Simulation summary

Within DFT-HSE06, Zr2MoSiC4 (P3m1) (remark: doubtful: it includes the strain energy of another functional's geometry) is found to have a formation energy of 0.09 eV/atom. OsS2Br12 (C2/m) was studied in DFT-r2SCAN (remark: doubtful: it includes the strain energy of another functional's geometry), where its formation energy equals -0.26 eV/atom. C3Si5 (Pmm2) was studied in DFT-PBEsol, where its formation energy equals 0.51 eV/atom. Within DFT-PBEsol, HfMnIr2Co2Ga2 (P-4m2) is found to have a formation energy of -0.49 eV/atom. Mo2CoB2 (Immm) was studied in DFT (LDA) (remark: doubtful: it includes the strain energy of another functional's geometry), where its formation energy equals -0.57 eV/atom. KAgCl3 (C2/c) was studied in DFT (LDA) (remark: doubtful: it includes the strain energy of another functional's geometry), where its formation energy equals -1.17 eV/atom. Cu2TlIn5P4S4 (I-42m) was studied in r2SCAN-L (remark: doubtful: it includes the strain energy of another functional's geometry), where its formation energy equals -0.40 eV/atom. Co8Mn3FeGa4 (Pm-3m) was studied in DFT-r2SCAN, where its formation energy equals -0.25 eV/atom. Nb2MoO6 (P-31m) was studied in LAK (remark: doubtful: it includes the strain energy of another functional's geometry), where its formation energy equals -2.36 eV/atom. Zr2AgAuIn4 (Amm2) was studied in MACE-MPA-0 (machine-learned potential), where its formation energy equals -0.26 eV/atom. Within DFT (LDA), TiNbGe2Si2 (F222) is found to have a formation energy of -0.54 eV/atom. Within PET-OMat-S (machine-learned potential), BePb3S4 (I-42m) is found to have a formation energy of -0.46 eV/atom. Within rSCAN, Ti2MoRh (Pm-3m) (remark: doubtful: it includes the strain energy of another functional's geometry) is found to have a formation energy of -0.55 eV/atom. CaZnAsH (R-3m) was studied in MACE-MPA-0 (machine-learned potential), where its formation energy equals -0.70 eV/atom. MgCrMn2B4 (Pmmm) was studied in SevenNet-0 (machine-learned potential), where its formation energy equals -0.43 eV/atom. Within PET-OMat-S (machine-learned potential), W2HfS5Te (P3m1) (remark: doubtful: it includes the strain energy of another functional's geometry) is found to have a formation energy of -0.80 eV/atom.